Relaxed structures from a DFT study of the step Pt(MeCp)Me3 → C9H15Pt* + H* (Pt(MeCp)Me3 dissociates at a C-H bond of the ring's methyl) on bare Ru(0001)

They can include metastable forms, forms that only their symmetry keeps from distorting, and reference structures, such as a clean host or a free molecule. Many lattices were held, and may come from another functional. Learned potentials proposed many of the starting structures, and made any amorphous part.

A slab (9 C, 16 H, 1 Pt and 64 Ru atoms), relaxed in r2SCAN+rVV10 with the first 32 atoms held:
90
Lattice="10.788 0 0 -5.394 9.3427 0 0 0 23" pbc="T T F"
Ru 0 1.557 4.75
Ru 2.697 1.557 4.75
Ru 5.394 1.557 4.75
Ru 8.091 1.557 4.75
Ru -1.348 3.893 4.75
Ru 1.348 3.893 4.75
Ru 4.045 3.893 4.75
Ru 6.743 3.893 4.75
Ru -2.697 6.228 4.75
Ru 0 6.228 4.75
Ru 2.697 6.228 4.75
Ru 5.394 6.228 4.75
Ru -4.045 8.564 4.75
Ru -1.348 8.564 4.75
Ru 1.348 8.564 4.75
Ru 4.045 8.564 4.75
Ru 1.348 0.779 6.876
Ru 4.045 0.779 6.876
Ru 6.743 0.779 6.876
Ru 9.44 0.779 6.876
Ru 0 3.114 6.876
Ru 2.697 3.114 6.876
Ru 5.394 3.114 6.876
Ru 8.091 3.114 6.876
Ru -1.348 5.45 6.876
Ru 1.348 5.45 6.876
Ru 4.045 5.45 6.876
Ru 6.743 5.45 6.876
Ru -2.697 7.786 6.876
Ru 0 7.786 6.876
Ru 2.697 7.786 6.876
Ru 5.394 7.786 6.876
Ru 0.015 1.546 8.989
Ru 2.7 1.548 8.998
Ru 5.401 1.554 9.001
Ru 8.094 1.555 8.995
Ru -1.348 3.891 8.997
Ru 1.362 3.887 8.996
Ru 4.053 3.886 9.011
Ru 6.751 3.887 8.997
Ru -2.69 6.226 8.994
Ru 0.004 6.223 8.998
Ru 2.701 6.229 8.994
Ru 5.404 6.225 9.011
Ru -4.035 8.567 9.002
Ru -1.347 8.565 8.99
Ru 1.356 8.563 8.993
Ru 4.055 8.557 9
Ru 6.703 0.748 11.035
Ru 4.07 0.767 11.043
Ru 0.024 3.129 11.041
Ru 2.75 3.128 11.035
Ru 5.383 3.11 11.043
Ru 4.044 5.449 11.04
Ru 6.749 5.464 11.039
Ru 5.411 7.732 11.038
Ru -2.686 7.777 11.043
Ru 2.699 7.766 11.035
Ru 9.427 0.744 11.05
Ru 8.084 3.116 11.092
Ru -1.353 5.489 11.061
Ru 1.377 5.463 11.061
Ru 0.002 7.802 11.082
Ru 1.351 0.777 11.157
H 0.021 6.229 12.152
C -1.213 2.251 13.233
C 8.324 2.974 13.249
C 0.399 0.483 13.276
C 9.741 0.796 13.277
C 1.125 1.742 13.272
C 0.13 2.836 13.268
H 8.966 0.103 13.587
H 2.155 1.874 13.584
H 0.34 3.858 13.565
H -4.592 8.87 13.591
H 7.487 2.411 13.663
H 8.394 3.98 13.666
Pt -0.091 1.623 15.352
H 8.311 2.067 16.209
H 1.526 3.446 16.207
H -1.479 3.544 16.38
H -4.642 8.733 16.352
H 4.358 8.81 16.435
H 2.209 1.823 16.538
C 9.275 2.463 16.541
C 10.682 0.017 16.607
C 1.311 2.443 16.586
H 9.426 2.24 17.598
H 0.96 2.505 17.617
H -0.043 0.316 17.654

A slab (9 C, 16 H, 1 Pt and 64 Ru atoms), relaxed in rev-vdW-DF2 with the first 32 atoms held:
90
Lattice="10.788 0 0 -5.394 9.3427 0 0 0 23" pbc="T T F"
Ru 0 1.557 4.75
Ru 2.697 1.557 4.75
Ru 5.394 1.557 4.75
Ru 8.091 1.557 4.75
Ru -1.348 3.893 4.75
Ru 1.348 3.893 4.75
Ru 4.045 3.893 4.75
Ru 6.743 3.893 4.75
Ru -2.697 6.228 4.75
Ru 0 6.228 4.75
Ru 2.697 6.228 4.75
Ru 5.394 6.228 4.75
Ru -4.045 8.564 4.75
Ru -1.348 8.564 4.75
Ru 1.348 8.564 4.75
Ru 4.045 8.564 4.75
Ru 1.348 0.779 6.876
Ru 4.045 0.779 6.876
Ru 6.743 0.779 6.876
Ru 9.44 0.779 6.876
Ru 0 3.114 6.876
Ru 2.697 3.114 6.876
Ru 5.394 3.114 6.876
Ru 8.091 3.114 6.876
Ru -1.348 5.45 6.876
Ru 1.348 5.45 6.876
Ru 4.045 5.45 6.876
Ru 6.743 5.45 6.876
Ru -2.697 7.786 6.876
Ru 0 7.786 6.876
Ru 2.697 7.786 6.876
Ru 5.394 7.786 6.876
Ru 0.014 1.548 8.994
Ru 2.698 1.549 9.004
Ru 5.4 1.554 9.006
Ru 8.092 1.557 9.001
Ru -1.35 3.891 9.003
Ru 1.36 3.888 9.003
Ru 4.051 3.886 9.016
Ru 6.749 3.889 9.002
Ru -2.692 6.226 9
Ru 0.003 6.225 9.004
Ru 2.7 6.23 9
Ru 5.403 6.227 9.016
Ru -4.036 8.566 9.008
Ru -1.348 8.565 8.996
Ru 1.354 8.563 8.999
Ru 4.053 8.559 9.006
Ru 9.425 0.747 11.067
Ru 4.066 0.768 11.061
Ru 6.704 0.75 11.052
Ru 0.021 3.13 11.058
Ru 2.747 3.129 11.051
Ru 5.382 3.11 11.06
Ru 8.082 3.117 11.109
Ru -1.355 5.487 11.077
Ru 1.375 5.461 11.078
Ru 4.042 5.451 11.057
Ru 6.747 5.463 11.056
Ru 5.409 7.735 11.052
Ru -2.687 7.778 11.061
Ru 0.001 7.804 11.097
Ru 2.696 7.769 11.052
Ru 1.349 0.777 11.17
H 0.016 6.229 12.185
C -1.213 2.25 13.247
C 0.403 0.473 13.284
C 9.739 0.788 13.287
C 1.134 1.738 13.281
C 0.135 2.837 13.28
C 8.32 2.977 13.267
H 8.96 0.092 13.608
H 2.171 1.87 13.599
H 0.348 3.863 13.592
H -4.587 8.853 13.603
H 7.474 2.412 13.684
H 8.39 3.992 13.685
Pt -0.081 1.611 15.365
H 1.549 3.444 16.221
H 8.319 2.052 16.27
H -1.464 3.543 16.42
H -4.624 8.703 16.359
H 4.362 8.782 16.447
H 2.254 1.808 16.517
C 1.347 2.427 16.593
C 9.295 2.455 16.586
C 5.3 9.332 16.623
H 9.467 2.233 17.649
H 1.013 2.471 17.639
H -0.029 0.287 17.679

A slab (9 C, 16 H, 1 Pt and 64 Ru atoms), relaxed in PBEsol with the first 32 atoms held:
90
Lattice="10.788 0 0 -5.394 9.3427 0 0 0 23" pbc="T T F"
Ru 0 1.557 4.75
Ru 2.697 1.557 4.75
Ru 5.394 1.557 4.75
Ru 8.091 1.557 4.75
Ru -1.348 3.893 4.75
Ru 1.348 3.893 4.75
Ru 4.045 3.893 4.75
Ru 6.743 3.893 4.75
Ru -2.697 6.228 4.75
Ru 0 6.228 4.75
Ru 2.697 6.228 4.75
Ru 5.394 6.228 4.75
Ru -4.045 8.564 4.75
Ru -1.348 8.564 4.75
Ru 1.348 8.564 4.75
Ru 4.045 8.564 4.75
Ru 1.348 0.779 6.876
Ru 4.045 0.779 6.876
Ru 6.743 0.779 6.876
Ru 9.44 0.779 6.876
Ru 0 3.114 6.876
Ru 2.697 3.114 6.876
Ru 5.394 3.114 6.876
Ru 8.091 3.114 6.876
Ru -1.348 5.45 6.876
Ru 1.348 5.45 6.876
Ru 4.045 5.45 6.876
Ru 6.743 5.45 6.876
Ru -2.697 7.786 6.876
Ru 0 7.786 6.876
Ru 2.697 7.786 6.876
Ru 5.394 7.786 6.876
Ru 0.014 1.546 8.971
Ru 2.699 1.549 8.979
Ru 5.401 1.554 8.981
Ru 8.093 1.555 8.978
Ru -1.349 3.891 8.979
Ru 1.361 3.887 8.977
Ru 4.053 3.885 8.99
Ru 6.75 3.888 8.979
Ru -2.691 6.226 8.975
Ru 0.003 6.224 8.977
Ru 2.701 6.23 8.975
Ru 5.403 6.226 8.99
Ru -4.035 8.566 8.983
Ru -1.348 8.566 8.971
Ru 1.357 8.562 8.974
Ru 4.054 8.558 8.981
Ru 6.701 0.748 11.001
Ru 9.426 0.745 11.02
Ru 4.069 0.768 11.008
Ru 0.022 3.13 11.011
Ru 2.748 3.128 11.002
Ru 5.38 3.11 11.008
Ru -1.354 5.491 11.025
Ru 1.375 5.463 11.024
Ru 4.041 5.45 11.003
Ru 6.748 5.465 11.005
Ru 5.412 7.734 11.003
Ru -2.685 7.775 11.009
Ru 0 7.804 11.041
Ru 2.696 7.766 11.001
Ru 1.348 0.78 11.122
Ru 8.083 3.115 11.055
H 0.022 6.233 12.103
C 0.401 0.476 13.191
C 9.738 0.792 13.207
C 1.132 1.747 13.187
C -1.219 2.252 13.153
C 0.129 2.842 13.199
C 8.316 2.976 13.19
H 8.959 0.096 13.537
H 2.166 1.883 13.519
H 0.338 3.869 13.515
H -4.589 8.859 13.526
H 7.473 2.407 13.61
H 8.388 3.989 13.612
Pt -0.076 1.612 15.233
H 8.338 2.074 16.13
H 1.547 3.43 16.107
H -4.623 8.72 16.241
H -1.414 3.537 16.339
H 2.228 1.788 16.429
H 4.364 8.813 16.353
C 10.702 0.021 16.502
C 1.322 2.415 16.475
C 9.323 2.442 16.463
H 9.481 2.181 17.522
H 0.966 2.471 17.516
H -0.003 0.331 17.555
